Calculated properties

| compound | case | theory | result |
|---|---|---|---|
| Sc-doped monoclinic ZrO2 (P21/c) with Sc on 12.5% of cation sites and charge-compensating vacancies on 3.12% of O sites | relaxed lattice parameters and positions (zero stress), one Zr28Sc4O62 SQS, no configurational averaging | r2SCAN+rVV10 | average Bader charge of Sc 2.11 e; average Bader charge of Zr 2.68 e; average Bader charge of O -1.34 e |
| Sc-doped monoclinic HfO2 (P21/c) with Sc on 6.25% of cation sites and charge-compensating vacancies on 1.56% of O sites | epitaxially strained to the (001) plane of the polar phase at +1% biaxial strain, in its own lowest-energy orientation, single Hf30Sc2O63 SQS | r2SCAN+rVV10 | average Bader charge of Sc 2.11 e; average Bader charge of Hf 2.72 e; average Bader charge of O -1.36 e |